DFT results

## GeO2 doped to 10^18.3 cm⁻³ with aluminum and grown at 700 °C in 10^−0.5 bar of hydrogen with the anion chemical potential a fraction 0.9 of the way from the anion-poor to the anion-rich limit
r2SCAN results
remark: hydrogen from H2 or its compound with the anion, whichever gives it the lower chemical potential
Fermi level at 300 K: 0.105 eV
acceptor level: 0.112 eV
log10 of the solubility per cm³: 19.69
supersaturation: -0.488 eV

## cubic GaN crystal with 10^15 magnesium atoms per cubic centimeter, grown at 1200 °C and anion share 1 in a hydrogen ambient of 10^−2 bar and subsequently heat-treated at 975 °C
r2SCAN results
remark: hydrogen from H2 or its compound with the anion, whichever gives it the lower chemical potential
Fermi level at 300 K: 0.297 eV
acceptor level: 0.127 eV